Calculated properties

When a hydrogen interstitial complexed with boron substituting for aluminum (Hᵢ–B_Al) in wurtzite AlN (space group P6₃mc) (spin state with total moment 0 μB for defect charge +1 and 1 μB for defect charge 0) is calculated with r2SCAN (remark: one charge is never the lowest (negative U)), the configuration-coordinate difference ΔQ between the q = +1 and q = 0 equilibrium geometries is 1.18 amu^½ Å and the maximum atomic displacement between charge states +1 and 0 is 0.18 angstrom.

When arsenic substituting for silicon complexed with aluminum substituting for silicon (AsSi–AlSi) in α-quartz SiO₂ (space group P3₂21) (spin state with total moment 1 μB for defect charge -1 and 0 μB for defect charge -2) is calculated with HSE06 (remark: one charge is never the lowest (negative U); the pair isn't bound at some charges), the configuration-coordinate difference ΔQ between the q = -1 and q = -2 equilibrium geometries is 2.98 amu^½ Å and the maximum atomic displacement between charge states -1 and -2 is 0.28 angstrom.